Calculated properties

With r2SCAN+rVV10, we obtain for bis(ethylcyclopentadienyl)ruthenium adsorbed on a full inhibitor layer of trichloro(propyl)silane (bound by Si(nPr)Cl3 → SiC3H7Cl2* + Cl*; 2.0 per nm²), less one molecule per cell, on clean (111) surface of copper (lateral cell area: 1.48 nm²) a shortest distance from the molecule's C to the surface's Cu of 2.61 Å, a vertical position of the precursor's Ru atom relative to the topmost non-hydrogen atom of the unperturbed layer, positive above of 0.3 Å and a total Bader charge of the adsorbed molecule of 0.07 e.